* (10-11)-oriented Nb2Au3Ag3Te8 surface in R3m, rhombohedral: r²SCAN+rVV10 (remark: may be polar) surface formation energy 0.58 J/m²
* (001)-oriented CaBe2Ge2-type Ir2PrSi2 surface: r²SCAN surface formation energy 1.67 J/m²
* (11-20)-oriented Be10O7N2 surface in R3m, rhombohedral: r²SCAN surface formation energy 1.62 J/m²
* (001)-oriented Li12B2P6O16 surface in P2_1, monoclinic: r²SCAN+rVV10 surface formation energy 0.27 J/m²
* (10-19)-oriented Mg12LuLiSe13S surface in P3m1, trigonal: r²SCAN+rVV10 (remark: may be polar) surface formation energy 0.58 J/m²
* (110)-oriented Sn4Pt4HfLu3 surface in I-42m, tetragonal: r²SCAN surface formation energy 1.43 J/m²
* (110)-oriented TaSi2 surface in I4/mmm, tetragonal: r²SCAN surface formation energy 2.26 J/m²
* (001)-oriented CdMg2As2 surface in I4_1/acd, tetragonal: r²SCAN surface formation energy 0.69 J/m²
* (231)-oriented ZnCd2HgMg4Sb16 surface in I222, orthorhombic: r²SCAN+rVV10 (remark: may be polar) surface formation energy 0.54 J/m²
* PrRu4B4 in P42/n, (120) surface: LDA surface formation energy 2.57 J/m²
* (10-11)-oriented InPt3Ca2 surface in R-3m, rhombohedral: PBEsol surface formation energy 1.22 J/m²
* (11-22)-oriented PF3 surface in P6_3mc, hexagonal: r²SCAN+rVV10 surface formation energy 0.12 J/m²
* (01-12)-oriented LuTmO3 surface in R-3, rhombohedral: r²SCAN+rVV10 surface formation energy 1.54 J/m²
* (20-23)-oriented WTiAs2 surface in P-6m2, hexagonal: PBEsol surface formation energy 1.96 J/m²
* (011)-oriented Te2Se surface in P2_1/c, monoclinic: r²SCAN surface formation energy 0.08 J/m²
* (311)-oriented Ga2HfMg surface in P4/mmm, tetragonal: PBEsol surface formation energy 1.37 J/m²
* (010)-oriented PtGe4 surface in Ccce, orthorhombic: r²SCAN surface formation energy 0.49 J/m²
* LiAl6Si in R-3m, (10-11) surface: r²SCAN+rVV10 surface formation energy 0.95 J/m²
* (10-10)-oriented TaC surface in P6_3/mmc, hexagonal: r²SCAN surface formation energy 2.48 J/m²; vs measured: TaC (phase not stated): mean surface energy = 1.29 J/m² (1373 K)
* (10-1)-oriented Al2Ca3Sb4 surface in C2/c, monoclinic: r²SCAN surface formation energy 0.41 J/m²
* (150)-oriented ZnCdSiAs2S surface in Cmc2_1, orthorhombic: r²SCAN surface formation energy 0.46 J/m²
* (110)-oriented Al3Fe5 surface in Im-3m, cubic: r²SCAN surface formation energy 1.91 J/m²
* (210)-oriented TiZr3Sr8Ge4O24 surface in Pm-3m, cubic: r²SCAN surface formation energy 1.51 J/m²
* Ag2Ti2VO6(PO4) in C2, (100) surface: r²SCAN+rVV10 surface formation energy 0.70 J/m²
* (102)-oriented TaTiB2 surface in Pmc2_1, orthorhombic: PBEsol surface formation energy 3.43 J/m²
* (111)-oriented CaGeSe2 surface in Pm, monoclinic: r²SCAN+rVV10 surface formation energy 0.53 J/m²
* ZnBeS2 in P-4m2, (100) surface: r²SCAN surface formation energy 0.60 J/m²
* (11-20)-oriented MgYSi surface in P6_3/mmc, hexagonal: r²SCAN surface formation energy 1.11 J/m²
* (110)-oriented Al2NaKSb8 surface in Pmn2_1, orthorhombic: r²SCAN+rVV10 surface formation energy 0.64 J/m²
* (110)-oriented ZnBeSb4 surface in P4_1, tetragonal: r²SCAN surface formation energy 0.65 J/m²
* KGaAl2SnP4 in P3m1, (0001) surface: r²SCAN+rVV10 (remark: may be polar) surface formation energy 0.54 J/m²
* MgZn3GaAsSe4 in R3m, (11-20) surface: r²SCAN surface formation energy 0.49 J/m²